Computed values

According to r²SCAN on r²SCAN+rVV10 geometries, a surface Hf atom (bonded to 6 O, and to F of the adsorbate; 3.3 Å below the adsorbate-free surface's top heavy atom) beside intact adsorbed SF4 on a-HfO2 with OH coverage of 6.7 nm⁻² (adsorption density 0.84 nm⁻²) (remark: one small patch, and a learned potential made the glass) has a net Bader charge of the hafnium atom in the ground state of 2.64 e and a Bader charge on core-ionised Hf, counting the hole's positive charge of 2.79 e.
At the PBEsol ΔSCF on r²SCAN+rVV10 geometries level, a Mo atom (in ClMoO2; bonded to 2 O and Cl, and to O and Mo of the surface) of the adsorbed product of the step MoO2Cl2 → MoO2Cl* + Cl* on Mo(110) with half a monolayer of O adsorbed at three-fold hollows in a (2×1) pattern (adsorption density 0.89 nm⁻²) (remark: its lab check passed, but had no case like this; the product may have lower forms; less sure for a transition metal in a compound) shows a Mo 3d5/2 binding energy (referenced to the Fermi level, calibrated to one measured line) of 229.38 eV and a molybdenum 3d5/2 core-electron binding energy shift (ΔCEBE) from the same level in the substrate of 1.48 eV.
According to rev-vdW-DF2, the surface reaction MoI4* + Si* → MoI3* + SiI* on tetragonal MoSi2(110) with a mixed Mo/Si surface termination (remark: this method puts whole depositions too far uphill) has a reaction energy E_rxn, non-interacting separate adsorbates of 0.68 eV.
At the ωB97X-D3(BJ) level, the gas-phase reaction Ru(C2H5)Cp(CO)2 + SiF(OH)(OSiH3)2 → Ru(OSiF(OSiH3)2)Cp(CO)2 + C2H6 (second reactant: a molecular model of a silanol beside a fluoride; surface modeled: silica) shows a distance between the newly bonded Ru and O atoms in the first product of 2.06 Å, a Mayer bond order of the new Ru-O bond in the first product of 0.60, a Hirshfeld charge of Ru in the first product of 0.41 e, a r_H–C (new bond in product 2) of 1.10 Å and a Mayer bond order (MBO) of the newly formed H–C bond in the second product of 0.98.
At the BEEF-vdW on rescaled rev-vdW-DF2 geometries level, outward O diffusion at the N-terminated (10-11) surface of ε-TaN (initial state: most stable subsurface site down to 2.15 Å, final state: most stable surface site, 1.2 O atoms nm⁻²) (remark: not checked against measurements; metastable, as a structure with a displaced host atom lies lower) shows an overall ΔE‡ (no ZPE correction) of 0.05 eV.
At the r²SCAN-D4//ωB97X-D3(BJ) level, the gas-phase dissociation As(NH2)(OtBu)2 → As(OtBu)2 + NH2 (remark: not checked against measurements) shows a ΔE_diss(0 K) of 2.90 eV.
At the HSE06//r²SCAN+rVV10 level, initially bare hexagonal La2O3(0001), after adsorbing 0.8 HCl per nm² (1.20 nm² cell) shows a vacuum level shift relative to the unmodified surface, referenced to the electrostatic potential deep in the slab of 0.43 eV.
According to ωB97X-D3(BJ), the gas-phase exchange reaction Mo(N(CH3)2)4 + SiH2I2 → Mo(N(CH3)2)3I + SiH2IN(CH3)2 has an entropy change of the reaction at 298 K and 1 bar of 22.1 J/(mol K) and a zero-point vibrational energy contribution to the heat of reaction of 4.8 kJ/mol.
According to r2SCAN, the calcium–oxygen complex (Ca(Al)–O(N)) in wurtzite AlN (most stable configuration of each charge state) (remark: not checked against measurements) has a lowest eigenvalue of the elastic dipole tensor in charge state +1, with the Fermi level at the VBM (positive for lattice expansion) of 10.5 eV, an elastic dipole P_mid (intermediate eigenvalue, positive for outward expansion of the crystal), charge +1, EF = VBM of 13.4 eV and a largest principal value of the elastic dipole tensor in charge state +1 with the Fermi level at the VBM (positive for lattice expansion) of 16.6 eV.
According to optB88-vdW//rev-vdW-DF2, an adlayer of N(CH3)2 on Al-terminated D023-ZrAl3(110) (periodic surface cell of 1.47 square nanometres) (remark: not checked against measurements) has an average formation energy per adsorbate at a coverage of 0.7 nm⁻², relative to gas-phase CH4, NH3 and H2 of 0.18 eV, an average formation energy per adsorbate at a coverage of 1.4 nm⁻², relative to gas-phase CH4, NH3 and H2 of 0.19 eV, an average formation energy per adsorbate at a coverage of 2.0 nm⁻², relative to gas-phase CH4, NH3 and H2 of 0.18 eV, an average formation energy per adsorbate at a coverage of 2.7 nm⁻², relative to gas-phase CH4, NH3 and H2 of 0.41 eV, an average formation energy per adsorbate at a coverage of 3.4 nm⁻², relative to gas-phase CH4, NH3 and H2 of 0.54 eV and an average formation energy per adsorbate at a coverage of 4.1 nm⁻², relative to gas-phase CH4, NH3 and H2 of 0.62 eV.
According to rev-vdW-DF2, the reaction NiCp(NO)* → Ni(Cp)* + NO* on Ni-terminated δ-Ni2Si(100) (axes b < a < c) precovered with 13.4 Si per nm² (periodic surface cell of 1.05 square nanometres) (remark: this method missed its lab check on clean surfaces' barriers; it binds differently on the clean surface) has a change in transition-state energy from the clean surface, with both energies relative to the gas of 0.18 eV.
According to r2SCAN, O vacancy near the amorphous Hf0.5Zr0.5O2/amorphous SiO2 interface (0.3 Å deep in a-Hf0.5Zr0.5O2, measured from interface 1) (remark: one site in one model; a lower structure may be missing; the same calculation in HSE06 missed its lab check) has a (+2/0) charge transition level above the a-Hf0.5Zr0.5O2 VBM of 2.49 eV.
At the HISS level, zinc interstitial close to the amorphous Al2O3/amorphous InGa3Zn2O8 interface (0.7 Å into the amorphous InGa3Zn2O8 from interface 2, bonded to 4 O at charge +2) (remark: one site in one model; shallow levels aren't counted; includes a wider rearrangement of the stack) shows a stable defect charge from VBM to CBM of amorphous InGa3Zn2O8 of 2 e.
At the r²SCAN+rVV10 level, the reaction Zn-O + HCl → Zn-Cl + H-O of one molecule with one Zn-O bond in non-crystalline InGaZnO4 (single 2.05 Å bond chosen for low ETS, 4 O around the attacked Zn, 2 Ga and 2 Zn around the leaving O, whose other bonds make 99°, 113° and 126° with this one) (remark: this method missed its lab check on reaction energies; a learned potential made the glass; other bonds change too; the search is unsure in glasses with a metal; the molecule falls apart with no barrier) shows an energy of the product minus that of the free molecule plus the empty glass of -0.41 eV.
At the rev-vdW-DF2 level, the reaction Rh(acac)(CO)* → Rh(CO)* + acac* on Rh(100) (acac: acetylacetonate) (remark: this method missed its lab check) shows a forward barrier Ea,fwd, referenced to the adsorbed reactant of 0.82 eV.
According to collision-limit rate theory on ωB97M-V//ωB97X-D3(BJ), the gas-phase ligand-exchange reaction HfHCl3 + BH3 → HfH2Cl2 + BH2Cl (remark: not checked against measurements; no saddle was found, and the real rate may be far lower; the pair may be trapped as a complex) has a log₁₀ of an upper limit to the reaction efficiency per collision at 100 °C in the high-pressure limit of -14.5, a log₁₀ of an upper limit to the reaction efficiency per collision at 200 °C in the high-pressure limit of -11.2, a log₁₀ of an upper limit to the reaction efficiency per collision at 300 °C in the high-pressure limit of -9.1 and a log₁₀ of an upper limit to the reaction efficiency per collision at 400 °C in the high-pressure limit of -7.6.